We ran DFT (r2SCAN) on CCTO (CaCu₃Ti₄O₁₂) and found that its net magnetic moment μ is 0.00 μB/atom.

When ScMo2N4 (space group Pnnm) is calculated with DFT (r2SCAN), the net magnetic moment μ is 0.00 μB/atom.

We ran HSE06+D3 on Na₂LaBiTe₄ (space group No. 12) and found that its net magnetic moment μ is 0.00 μB/atom.

When Ta₃Cr₃BeP₂ (space group No. 189) is calculated with DFT (r2SCAN), the net magnetic moment μ is 0.18 μB/atom.

When CuNi(SeO₃)₂ (space group No. 14) is calculated with r²SCAN+U, the net magnetic moment μ is 0.10 μB/atom.

When Cs₂HgSnTe₄ (space group No. 121) is calculated with r²SCAN+rVV10, the net magnetic moment μ is 0.00 μB/atom.

When Mg(OH)Cl (space group No. 186) is calculated with rev-vdW-DF2, the net magnetic moment μ is 0.00 μB/atom.

We ran DFT (r2SCAN) on Na₂IrH₇ (space group No. 44) and found that its net magnetic moment μ is 0.00 μB/atom.

When K₃Mo₂F₉ (space group No. 160) is calculated with DFT-PBE, the net magnetic moment μ is 0.00 μB/atom.

We ran r²SCANh on Rb4Ra2SnAs4 (space group Cc) and found that its net magnetic moment μ is 0.00 μB/atom.

We ran DFT (r2SCAN) on CsRb(SCN)₂ (space group No. 1) and found that its net magnetic moment μ is 0.00 μB/atom.

We ran DFT (r2SCAN) on Ta₃N₄ (space group No. 220) and found that its net magnetic moment μ is 0.00 μB/atom.

When BaNbF₇ (space group No. 11) is calculated with DFT (r2SCAN), the net magnetic moment μ is 0.00 μB/atom.

We ran DFT (r2SCAN) on NaTiVO5 (space group C2/c) and found that its net magnetic moment μ is 0.00 μB/atom.

When Mg₂Al₂Te₂S₃ (space group No. 5) is calculated with r²SCAN+rVV10, the net magnetic moment μ is 0.00 μB/atom.

When Sm₃Mg₂N₅S₂ (space group No. 99) is calculated with r²SCAN+rVV10 (remark: 4f moments left out), the net magnetic moment μ is 0.00 μB/atom.

When Zr₂Cu₆P₅ (space group No. 166) is calculated with DFT (r2SCAN), the net magnetic moment μ is 0.00 μB/atom.

When Li₇Si₂ (space group No. 164) is calculated with hybrid DFT (HSE06), the net magnetic moment μ is 0.00 μB/atom.

We ran DFT (r2SCAN) on AlMoF6 (space group Fm-3m) and found that its net magnetic moment μ is 0.00 μB/atom.

When NpCuPO (space group No. 129) is calculated with DFT-PBE, the net magnetic moment μ is 0.77 μB/atom.

We ran DFT (r2SCAN) on PtAu₇In₂ (space group No. 38) and found that its net magnetic moment μ is 0.00 μB/atom.

We ran DFT-PBE on La2Au2InBi (space group I-42d) and found that its net magnetic moment μ is 0.00 μB/atom.

When CaSnAs₂ (space group No. 122) is calculated with DFT-PBE, the net magnetic moment μ is 0.00 μB/atom.

When Au2Ga3 (space group P63/mmc) is calculated with DFT (r2SCAN), the net magnetic moment μ is 0.00 μB/atom.